First-principles data

ScGeTaO6 (P42nm), (100) surface, 9.3 Å film | DFT-LDA | E_vac − E_VBM 8.02 eV
lithium antimonate (LiSbO3) (R-3c, rhombohedral), (11-20) surface plane, 10.4-Å-thick slab | r2SCAN meta-GGA | E_vac − E_CBM 5.96 eV
FeCo4 (I4/m, tetragonal), (101) surface plane, 7.6-Å-thick slab | TASK | average DOS within approximately ±0.2 eV of the Fermi level 0.856 states/eV per atom | spin polarization near EF -67.79 % | maximum spin magnetic moment on a single atom 3.212 μB
CsS (P-62m, hexagonal) | r2SCAN meta-GGA | reciprocal of the direction-averaged inverse hole effective mass 2.027 m₀
BaZn2Al5 (Immm, orthorhombic), (100) surface plane, 10.6-Å-thick slab | HSE06 hybrid DFT (remark: doubtful: it includes the strain energy of another functional's geometry) | surface formation energy 0.67 J/m²
Ti5In (P-62m, hexagonal) | MACE-MPA-0 (machine-learned potential) | single-crystal elastic constant C44 37.00 GPa | Poisson's ratio from the Hill-averaged bulk and shear moduli 0.366 | polycrystalline longitudinal sound velocity 5.316 km/s | S-wave velocity of the polycrystalline material 2.440 km/s | Debye temperature from elastic constants 313.0 K
Y4PdZn2Al, film with its surfaces parallel to the (10-10) planes, parent-cubic {211} orientation, thickness of about 7 Å, with replacement of the outermost aluminum by gallium | HSE06 hybrid DFT | average DOS within approximately ±0.2 eV of the Fermi level 0.658 states/eV per atom
thallium carbonate (Tl2CO3) (C2/m, monoclinic), neutral O self-interstitial (O_i), 36-atom cell, chemical potentials of the pure elements | SCAN (remark: doubtful: it includes the strain energy of another functional's geometry) | defect formation enthalpy ΔHf 0.35 eV
HfNi4Al3 (R-3m, rhombohedral), Cd at the Al position (Cd_Al) (8-fold site), substituted fraction x = 1/12 | DFT (PBEsol) | average DOS within approximately ±0.4 eV of the Fermi level 0.510 states/eV per atom
lithium aluminum telluride (LiAlTe2) (I-42d, tetragonal), Co at the Al position (Co_Al), substituted fraction x = 1/10 | HSE06 hybrid DFT (remark: doubtful) | theoretical largest spacing between adjacent energy levels near the Fermi level 1.192 eV
germanium (Ge) (P4_32_12, tetragonal), substitutional Re (Re_Ge) (site 1 of 2), substituted fraction x = 1/48 | TASK (remark: doubtful) | theoretical largest spacing between adjacent energy levels near the Fermi level 0.204 eV | theoretical HOMO-LUMO energy gap ΔEHL 0.204 eV
CaSc2Pd2 (P4/mbm, tetragonal) | HSE06 hybrid DFT | theoretical VBM–CBM gap 0.00 eV
Sc5Bi4Se (I4/mmm, tetragonal), (001) surface plane, 14.6-Å-thick slab | HISS (remark: doubtful) | work function φ 3.84 eV
TaSiP (P4/nmm), (100) surface, 10.2 Å film | HISS | average DOS within approximately ±0.2 eV of the Fermi level 0.156 states/eV per atom
Cs2VF4 (I4/mmm), (100) surface, 4.2 Å film | HSE06 hybrid DFT (remark: not the ground state) | surface formation energy 0.30 J/m²
Pb6TeSe3Br4 (P1, triclinic) | HSE06 hybrid DFT | theoretical VBM–CBM gap 1.69 eV